DFT results

compound  symmetry  system  method  remark  surface energy [J/m²]  experiment
CuSe2(100)  No. 58  12.4 Å slab  DFT-PBEsol  -  0.54  -
RuRhAgAl(110)  No. 216  8.7 Å slab  DFT-r2SCAN  doubtful: it includes the strain energy of another functional's geometry  1.74  -
Cr3Te2Se(11-20)  No. 187  5.7 Å slab  DFT-PBE  doubtful: it includes the strain energy of another functional's geometry  0.49  -
TaNbO5(100)  No. 31  5.8 Å slab  CHGNet 0.3.0 (machine-learned potential)  -  0.46  -
orthorhombic tridymite (SiO2)  No. 20  (110) slab, 4.4 Å slab  DFT-PBEsol  -  0.57  SiO2 (amorphous): mean surface energy 0.259 J/m² (296 K, surface enthalpy, dried precipitated silica gel, heat of solution calorimetry)
fluorite CdF2  Fm-3m  (110) surface, 9.4 Å film  PET-MAD-S 1.6 (machine-learned potential)  -  0.73  -
cubic GaSb(110)  -  6.4 Å slab  PBE+D3(BJ)  doubtful: it includes the strain energy of another functional's geometry  0.70  -
K2PtS2(010)  No. 71  10.3 Å slab  DFT-PBE  doubtful: it includes the strain energy of another functional's geometry  0.53  -
Mg3ZnO4(11-20)  No. 156  6.6 Å slab  WC  doubtful: it includes the strain energy of another functional's geometry  1.41  -
SnSiO4(110)  No. 141  4.6 Å slab  PET-MAD-S 1.6 (machine-learned potential)  -  1.25  -
CoCu(100)  No. 12  8.2 Å slab  PET-OMat-S (machine-learned potential)  -  1.76  -
Li4CdP2  R-3m  (11-20) surface, 4.4 Å film  DFT-r2SCAN  doubtful: it includes the strain energy of another functional's geometry  0.50  -